Calculated properties

[ωB97M-V/SMD//B3LYP-D4] acid hydrolysis of the B-O bond in B(OH)₂-OSi(OH)₃ (a borosilicate glass cluster model) with H₃O⁺ in aqueous solution, 1 M etchant, 6 more waters treated explicitly, associative channel (remark: this method missed its lab check; probably too high, as the hydronium must stay beside the bond): gas-phase ΔEel part of the activation Gibbs energy at 25 °C = -64.7 kJ/mol, continuum solvation component of the Gibbs free energy barrier at 25 °C = 45.6 kJ/mol, ZPE part of the Gibbs barrier (25 °C) = 10.9 kJ/mol, thermal enthalpy term in the activation free energy at 25 °C = -4.6 kJ/mol, contribution of the entropy of activation to ΔG‡ at 25 °C (−TΔS‡) = 65.8 kJ/mol
[ωB97M-V/SMD//B3LYP-D4] oxidation of the Ge–Si bond in the SiGe cluster model Ge(OH)₃-SiH₃ by H₂SO₅ in aqueous solution, +3 explicit H2O, [preassociated etchant] = 1 M, stepwise oxidation (remark: this method missed its lab check; ωB97M-V's barriers for Ge and SiGe are far above those from measured etch rates): gas-phase ΔEel part of the activation Gibbs energy at 25 °C = -60.7 kJ/mol, continuum solvation component of the Gibbs free energy barrier at 25 °C = 68.0 kJ/mol, ZPE part of the Gibbs barrier (25 °C) = 4.2 kJ/mol, thermal enthalpy term in the activation free energy at 25 °C = -3.8 kJ/mol, contribution of the entropy of activation to ΔG‡ at 25 °C (−TΔS‡) = 62.3 kJ/mol
[ωB97M-V/SMD//B3LYP-D4] cleavage of the Ge-H bond of GeH₂(SiH₃)-H (a cluster model of SiGe) by F⁻ with NH₄⁺ in aqueous solution, explicit solvation by 3 extra waters, 1 molar etchant in preassociated form, direct channel, not via an adduct (remark: this method missed its lab check; ωB97M-V's barriers for Ge and SiGe are far above those from measured etch rates): gas-phase ΔEel part of the activation Gibbs energy at 25 °C = 88.0 kJ/mol, continuum solvation component of the Gibbs free energy barrier at 25 °C = 18.5 kJ/mol, ZPE part of the Gibbs barrier (25 °C) = -5.4 kJ/mol, thermal enthalpy term in the activation free energy at 25 °C = 3.4 kJ/mol, contribution of the entropy of activation to ΔG‡ at 25 °C (−TΔS‡) = 39.7 kJ/mol
[ωB97M-V/SMD//B3LYP-D4] the aqueous oxidation of the Ge-Si bond of GeH(SiH3)2-SiH3 (a cluster model of SiGe) by H2O2 with HCl, 3 further explicit waters, etchant at 1 mol/L, its parts already together, one-step oxidation (remark: this method missed its lab check; ωB97M-V's barriers for Ge and SiGe are far above those from measured etch rates): gas-phase ΔEel part of the activation Gibbs energy at 25 °C = 120.3 kJ/mol, continuum solvation component of the Gibbs free energy barrier at 25 °C = -33.1 kJ/mol, ZPE part of the Gibbs barrier (25 °C) = -1.5 kJ/mol, thermal enthalpy term in the activation free energy at 25 °C = -0.6 kJ/mol, contribution of the entropy of activation to ΔG‡ at 25 °C (−TΔS‡) = 54.1 kJ/mol
[ωB97M-V/SMD//B3LYP-D4] aqueous cleavage of the B-O bond of [BF3-OSiH3]⁻ (a cluster model of borosilicate glass) by acid hydrolysis with H3O⁺, 3 extra explicit H2O, [etchant] = 1 M, direct route, no adduct (remark: this method missed its lab check): gas-phase ΔEel part of the activation Gibbs energy at 25 °C = -381.4 kJ/mol, continuum solvation component of the Gibbs free energy barrier at 25 °C = 433.1 kJ/mol, ZPE part of the Gibbs barrier (25 °C) = 2.2 kJ/mol, thermal enthalpy term in the activation free energy at 25 °C = 4.0 kJ/mol, contribution of the entropy of activation to ΔG‡ at 25 °C (−TΔS‡) = 42.5 kJ/mol
[ωB97M-V/SMD//B3LYP-D4] AcOOH-mediated oxidation of the silicon model compound Si(OH)₃–Si(SiH₃)₃ at its Si–Si bond in water, 3 additional explicit water molecules, 1 M etchant, stepwise oxidation (remark: this method missed its lab check): gas-phase ΔEel part of the activation Gibbs energy at 25 °C = 17.4 kJ/mol, continuum solvation component of the Gibbs free energy barrier at 25 °C = -13.6 kJ/mol, ZPE part of the Gibbs barrier (25 °C) = 5.4 kJ/mol, thermal enthalpy term in the activation free energy at 25 °C = -2.6 kJ/mol, contribution of the entropy of activation to ΔG‡ at 25 °C (−TΔS‡) = 61.8 kJ/mol
[ωB97M-V/SMD//B3LYP-D4] acid-mediated (H₃O⁺) hydrolytic scission of the Si–O bond in aqueous Si(OH)₃-OTi(OH)₃ (a molecular model of titanium silicate), 1 M etchant, 3 more waters treated explicitly, associative channel (remark: this method missed its lab check; the metal has fewer neighbors than in many solids, so may react far more easily than its film; the metal may hold too few waters; forms with a further bridge, which can be much lower, were left out): gas-phase ΔEel part of the activation Gibbs energy at 25 °C = 94.7 kJ/mol, continuum solvation component of the Gibbs free energy barrier at 25 °C = -39.6 kJ/mol, ZPE part of the Gibbs barrier (25 °C) = -9.7 kJ/mol, thermal enthalpy term in the activation free energy at 25 °C = -6.4 kJ/mol, contribution of the entropy of activation to ΔG‡ at 25 °C (−TΔS‡) = 14.6 kJ/mol
[ωB97M-V/SMD//B3LYP-D4] the aqueous cleavage of the Si-N bond of SiF3-NHSi(CH3)3 (a cluster model of SiCN) by F⁻, 3 further explicit waters, etchant at 1 mol/L, associative path (remark: this method missed its lab check; ωB97M-V's Si-N barriers are far below those from measured etch rates): gas-phase ΔEel part of the activation Gibbs energy at 25 °C = 52.0 kJ/mol, continuum solvation component of the Gibbs free energy barrier at 25 °C = -9.4 kJ/mol, ZPE part of the Gibbs barrier (25 °C) = -6.0 kJ/mol, thermal enthalpy term in the activation free energy at 25 °C = -6.7 kJ/mol, contribution of the entropy of activation to ΔG‡ at 25 °C (−TΔS‡) = 15.7 kJ/mol
[ωB97M-V/SMD//B3LYP-D4] HF-mediated Ge–O bond scission in the SiGe model cluster GeH(SiH₃)₂-OH in water, 1 M etchant, 3 more waters treated explicitly, associative channel (remark: this method missed its lab check): gas-phase ΔEel part of the activation Gibbs energy at 25 °C = 32.2 kJ/mol, continuum solvation component of the Gibbs free energy barrier at 25 °C = -23.4 kJ/mol, ZPE part of the Gibbs barrier (25 °C) = 0.3 kJ/mol, thermal enthalpy term in the activation free energy at 25 °C = -1.7 kJ/mol, contribution of the entropy of activation to ΔG‡ at 25 °C (−TΔS‡) = 54.4 kJ/mol
[ωB97M-V/SMD//B3LYP-D4] aqueous cleavage of the Ti-N bond of Ti(NH2)3-NHTi(NH2)3 (a cluster model of a nitrogen-rich nitride of Ti) by acid hydrolysis with H3O⁺, 3 extra explicit H2O, [etchant] = 1 M, hydrolysis pathway (remark: this method missed its lab check; the metal has fewer neighbors than in many solids, so may react far more easily than its film; the metal may hold too few waters; ωB97M-V's barriers on metals are below measured ones; forms with a further bridge, which can be much lower, were left out): gas-phase ΔEel part of the activation Gibbs energy at 25 °C = 99.2 kJ/mol, continuum solvation component of the Gibbs free energy barrier at 25 °C = -48.7 kJ/mol, ZPE part of the Gibbs barrier (25 °C) = -3.3 kJ/mol, contribution of the entropy of activation to ΔG‡ at 25 °C (−TΔS‡) = 4.0 kJ/mol